Compound & Method & Remark & Result \\
\hline
amorphous Zr79Si21 & DFT (r2SCAN) & a learned potential made the glass; this method failed its lab check & total thermal conductivity at 100 K 1.80 W/m-K; total thermal conductivity at 150 K 2.53 W/m-K; total thermal conductivity at 200 K 3.24 W/m-K; total thermal conductivity at 250 K 3.94 W/m-K; total thermal conductivity at 400 K 6.05 W/m-K; total thermal conductivity at 500 K 7.48 W/m-K \\
glassy Ni–W–B (50 at.% Ni, 12 at.% W and 38 at.% B) & DFT (r2SCAN) & a learned potential made the glass; this method failed its lab check & total thermal conductivity at 100 K 1.86 W/m-K; total thermal conductivity at 150 K 2.67 W/m-K; total thermal conductivity at 200 K 3.44 W/m-K; total thermal conductivity at 250 K 4.18 W/m-K; total thermal conductivity at 400 K 6.35 W/m-K; total thermal conductivity at 500 K 7.78 W/m-K \\
glassy tungsten-zirconium (60 at.% W and 40 at.% Zr) & DFT (r2SCAN) & a learned potential made the glass; this method failed its lab check & total thermal conductivity at 600 K 10.5 W/m-K \\
amorphous Ta68B32 & DFT (r2SCAN) & a learned potential made the glass; this method failed its lab check & total thermal conductivity at 600 K 8.65 W/m-K \\